r2SCAN+rVV10 run on orthorhombic Y4BS3 [Cmmm] finished: shear modulus = 65 GPa, elastic modulus = 159 GPa
r2SCAN+rVV10 run on monoclinic InAsSe [P21/m] finished: shear modulus = 20 GPa, elastic modulus = 49 GPa
r2SCAN run on cubic MnNi7 [Fm-3m] finished: shear modulus = 102 GPa, elastic modulus = 263 GPa
r2SCAN+rVV10 run on rhombohedral Cs4CaCl6 [R-3c] finished: shear modulus = 9 GPa, elastic modulus = 24 GPa
r2SCAN run on monoclinic TiSi2O6 [C2/c] finished: shear modulus = 72 GPa, elastic modulus = 177 GPa
LDA run on tetragonal MgZr4N5 [I4/m] finished: shear modulus = 176 GPa, elastic modulus = 430 GPa
r2SCAN run on rhombohedral ScTi2N2 [R-3m] finished: shear modulus = 103 GPa, elastic modulus = 262 GPa
r2SCAN run on monoclinic CaFe2I8 [C2/m] finished: shear modulus = 3 GPa, elastic modulus = 7 GPa
r2SCAN run on triclinic Ga3Ir(NO2)4(NO3)16 [P1] finished: shear modulus = 6 GPa, elastic modulus = 14 GPa
r2SCAN run on orthorhombic Sc3Cu4Si4 [Immm] finished: shear modulus = 90 GPa, elastic modulus = 218 GPa
r2SCAN+rVV10 run on Li3GdBr6 [C2] finished: shear modulus = 12 GPa, elastic modulus = 30 GPa
r2SCAN run on cubic Ca2Pd6Be [Fm-3m] finished: shear modulus = 33 GPa, elastic modulus = 90 GPa
r2SCAN+rVV10 run on rhombohedral Sc2GeS [R-3m] finished: shear modulus = 52 GPa, elastic modulus = 131 GPa
PBEsol run on Mo6Co7 mu phase finished: shear modulus = 142 GPa, elastic modulus = 367 GPa
r2SCAN+rVV10 run on Ag8Hg7CrSb8Se16 [P1] finished: shear modulus = 7 GPa, elastic modulus = 19 GPa
r2SCAN run on Na3Ba9Pd2 [P-3m1] finished: shear modulus = 6 GPa, elastic modulus = 15 GPa